low-density amorphous InGaZnO4 (5.24 g/cm³), O atom (bonded to 2 In and 1 Zn; 3.16 Å from the defect) at an O vacancy (charge +2; the missing O was bonded to 1 In and 2 Ga; nearest metals Ga at 1.9 Å, Ga at 2.2 Å, In at 2.7 Å, Ga at 3.2 Å and Zn at 3.5 Å) by r2SCAN meta-GGA (remark: such values missed their lab check; a learned potential made the glass) -> ¹⁷O QCC (C_Q) 5.66 MHz, η (EFG) 0.47